DFT results

According to HSE06, ordered Mg0.5Cd0.5Se (space group Pmn2_1) has a calculated least direct gap of 1.92 eV and a calculated band gap with spin-orbit coupling of 1.88 eV.

According to HSE06, Ra2NbVO6 (space group I4/mmm) has a calculated least direct gap of 1.92 eV and a calculated band gap with spin-orbit coupling of 1.86 eV.

According to HSE06, RbSi3As3 (space group Pbam) has a calculated least direct gap of 1.99 eV and a calculated band gap with spin-orbit coupling of 1.95 eV.

According to HSE06, CoTiTeO6 (space group P-31c) has a calculated least direct gap of 3.54 eV and a calculated band gap with spin-orbit coupling of 3.46 eV.